Simulation summary

## hexagonal La-Pd-Zn compound La2Pd3Zn6 in P-62m
r²SCAN results
theoretical band gap: 0.00 eV

## rhombohedral Rb1 Sb1 Te2 in R3m
HSE results
theoretical band gap: 1.09 eV

## tetragonal W-Cr compound WCr4 in I4/m, (110) surface plane, 4.6 Å film
HSE results
theoretical band gap: 0.00 eV

## tetragonal Br2 H1 K1 in I4/mcm
TASK results
theoretical band gap: 7.25 eV

## AgLiCdSiSe4 in I-4
RS-DDH results
theoretical band gap: 2.12 eV

## tetragonal titanium manganese antimonide (TiMnSb) in P4/nmm
r²SCAN results
theoretical band gap: 0.00 eV

## monoclinic calcium yttrium hafnium arsenide (Ca3YHf2As6) in C2/m, (010) surface plane, 17.8 Å film
HSEsol results
theoretical band gap: 0.00 eV

## orthorhombic Rb3 S2 Se2 Ta1 in Fmm2
GGA-PBEsol results
theoretical band gap: 2.33 eV

## orthorhombic zirconium antimonide (ZrSb) in Cmcm
HSE results
theoretical band gap: 0.00 eV

## K2PbSnAs2 in P3m1, (11-20) surface, 8.4 Å film
BLYP results
theoretical band gap: 0.59 eV

## orthorhombic Ga1 In3 P3 Sb1 in Amm2
HSE results
theoretical band gap: 0.85 eV

## monoclinic Ca1 Ge1 O9 Sn3 in C2
r²SCAN results
theoretical band gap: 2.43 eV

## orthorhombic Sr-Pd-Ni-Ga compound SrPdNiGa5 in Imm2, (010) surface plane, 14.2 Å film
HSE12s results
theoretical band gap: 0.00 eV

## tetragonal V-Mn-Ru compound V5MnRu4 in P4/mmm
WC results
theoretical band gap: 0.00 eV

## monoclinic magnesium aluminum sulfide (Mg2Al2S5) in C2/m
r2SCAN+D3(BJ) results
theoretical band gap: 2.46 eV

## Ag2SiSeTe2 in Cmc21, (010) surface, 11.1 Å film
HSE results
theoretical band gap: 1.61 eV